Computed values

RhPtNiAl3 (No. 156), (0001) in-plane biaxial strain of -1.5%
functional: HISS
mean density of states in a window of roughly ±0.2 eV centred on EF: 0.366 states/eV per atom

Nb3Mo (Cmcm)
functional: TPSS
mean density of states in a window of roughly ±0.2 eV centred on EF: 1.038 states/eV per atom

Nb2MoRu (Fm-3m)
functional: HSE06
mean density of states in a window of roughly ±0.2 eV centred on EF: 0.313 states/eV per atom
mean magnitude of the group velocity on the Fermi surface: 4.790 10⁵ m/s

ZrTe2 (P21/m)
functional: PBEsol
mean density of states in a window of roughly ±0.2 eV centred on EF: 0.163 states/eV per atom
VRH shear modulus G: 23.22 GPa
Young's modulus E in the Hill approximation: 60.94 GPa
Hill-averaged Poisson ratio: 0.312
speed of sound (longitudinal, polycrystalline): 3.517 km s⁻¹
vt (polycrystal): 1.839 km s⁻¹

SrLaNi2Sb2 (No. 164)
functional: HSE06
mean density of states in a window of roughly ±0.2 eV centred on EF: 0.270 states/eV per atom
VRH shear modulus G: 31.02 GPa
Young's modulus E in the Hill approximation: 81.25 GPa
elastic constant C11: 127.5 GPa
elastic constant C12: 81.44 GPa
elastic constant C13: 36.65 GPa

ZrNbSn (No. 139), (110) in-plane biaxial strain of +3%
functional: r2SCAN
mean density of states in a window of roughly ±0.2 eV centred on EF: 0.556 states/eV per atom
E_strain: 35.46 meV atom⁻¹
direction-averaged in-plane stress σip (positive for tension): 8.345 GPa

AgLaY (No. 63), constrained to the MgLaY lattice
functional: rev-vdW-DF2
mean density of states in a window of roughly ±0.2 eV centred on EF: 1.319 states/eV per atom

HfTiCu4In2 (P4/mmm)
functional: HSE06
mean density of states in a window of roughly ±0.2 eV centred on EF: 0.355 states/eV per atom
VRH shear modulus G: 62.02 GPa
Young's modulus E in the Hill approximation: 159.8 GPa
elastic constant C11: 226.9 GPa
elastic constant C12: 51.71 GPa
elastic constant C13: 102.8 GPa

Cd4GeS5 (No. 139), constrained to the Cd4SnS5 lattice
functional: rev-vdW-DF2
mean density of states in a window of roughly ±0.2 eV centred on EF: 0.062 states/eV per atom

PdAu2Zn2 (No. 166)
functional: r2SCAN
mean density of states in a window of roughly ±0.2 eV centred on EF: 0.211 states/eV per atom

Mo3Sn (No. 123)
functional: LDA (VWN)
mean density of states in a window of roughly ±0.2 eV centred on EF: 1.093 states/eV per atom
mean magnitude of the group velocity on the Fermi surface: 3.698 10⁵ m/s

Hf3NbGa2N2 (P3m1)
functional: PBEsol
mean density of states in a window of roughly ±0.2 eV centred on EF: 0.426 states/eV per atom
VRH shear modulus G: 101.5 GPa
Young's modulus E in the Hill approximation: 255.2 GPa
elastic constant C11: 295.9 GPa
elastic constant C12: 96.68 GPa
elastic constant C13: 129.6 GPa

CaCuPtSi2 (No. 119), (001) in-plane biaxial strain of +2.4%
functional: rVV10
mean density of states in a window of roughly ±0.2 eV centred on EF: 0.444 states/eV per atom
E_strain: 7.934 meV atom⁻¹
direction-averaged in-plane stress σip (positive for tension): 3.039 GPa

TaB3 (No. 12)
functional: LDA
mean density of states in a window of roughly ±0.2 eV centred on EF: 0.169 states/eV per atom

PtCu3 (Pm-3m), -1.2% biaxial strain in the (001) plane
functional: MS2
mean density of states in a window of roughly ±0.2 eV centred on EF: 0.491 states/eV per atom

ZrIn2 (No. 70)
functional: OFR2
mean density of states in a window of roughly ±0.2 eV centred on EF: 1.066 states/eV per atom